Compound	Space group	Functional	Result
GaTlTeSe	Ama2	r2SCAN meta-GGA	mean electron mass 0.50 electron masses
Ba3ZrRu2O9	P4/mmm	DFT (PBEsol)	net moment 0.25 μB per atom